DFT results

formula	space group	case	theory	electron affinity χ [eV]
SrMnTeO<sub>6</sub>	P312, trigonal	(11-20)-oriented surface, 7.6-Å-thick slab	r²SCAN	4.87
kermesite (Sb2OS2)	P-1	sheet, 1 layer	BLYP+D3	2.94
Sr4PbSe5	I4/m	(100) surface, 4.9 Å film	r²SCAN	3.13
Ba<sub>2</sub>NiF<sub>6</sub>	-	(0001)-cut slab, slab thickness of about 9 Å, surface indexed in the ordered cell	GGA-PBEsol	2.19
TlHBr<sub>2</sub>	-	(100)-cut slab, slab thickness of about 7 Å, surface indexed in the ordered cell	GGA-PBEsol	3.35
Y<sub>2</sub>MnAsO<sub>8</sub>	I-4m2, tetragonal	(100)-oriented surface, 10.6-Å-thick slab	r²SCAN+rVV10	5.06
Pb<sub>2</sub>CdSe<sub>2</sub>Te	Immm, orthorhombic	(010)-oriented surface, 12.1-Å-thick slab	r²SCAN+rVV10+SOC	4.06
Ba<sub>3</sub>Y<sub>2</sub>O<sub>6</sub>	I4/mmm, tetragonal	(101)-oriented surface, 8.5-Å-thick slab	HSE	1.06